{"compound": "alpha-gallium nitride", "system": "complex formed by the gallium vacancy and a sulfur-for-nitrogen substitution (V_Ga–S_N), charge 0, spin 1, about C1 symmetry", "method": "DD-PBE0 on HSE06 geometries", "total net spin on gallium atoms [electrons]": -0.01, "total net spin on nitrogen atoms [electrons]": 1.95, "total net spin on sulfur atoms [electrons]": 0.06}
{"compound": "IGZO", "space_group": "No. 10", "system": "complex formed by the oxygen vacancy and zinc on the gallium site (V_O–Zn_Ga), Ga and Zn ordered in rows, charge 0, spin 1/2, on the O site with 2 Ga and 2 Zn at a mean 1.99 Å, about Cs symmetry", "method": "hybrid DFT (HSE06)", "remark": "this charge is never the stable one", "total net spin on gallium atoms [electrons]": 0.04, "total net spin on indium atoms [electrons]": 0.02, "total net spin on oxygen atoms [electrons]": 0.37, "total net spin on zinc atoms [electrons]": 0.57}
{"compound": "beta-Ga2O3", "space_group": "C2/m", "system": "Li on Ga's site next to Li on Ga's site, charge -1, spin 1/2, on the Ga site with 4 O at a mean 1.84 Å and the Ga site with 4 O at a mean 1.84 Å, about C2 symmetry", "method": "hybrid DFT (HSE06)", "total net spin on gallium atoms [electrons]": -0.02, "total net spin on lithium atoms [electrons]": 0.00, "total net spin on oxygen atoms [electrons]": 1.02}
{"compound": "ordered Hf0.5Zr0.5O2", "space_group": "No. 7", "system": "complex formed by a hydrogen interstitial defect and a gallium-for-hafnium substitution (H_i–Ga_Hf), polar orthorhombic phase, Hf and Zr in alternate (001) planes, charge +1, spin 1/2, about C1 symmetry", "method": "DD-PBE0 on HSE06 geometries", "remark": "a lower, rearranged state exists", "total net spin on gallium atoms [electrons]": 0.00, "total net spin on hydrogen atoms [electrons]": 0.00, "total net spin on hafnium atoms [electrons]": -0.02, "total net spin on oxygen atoms [electrons]": 1.03, "total net spin on zirconium atoms [electrons]": -0.01}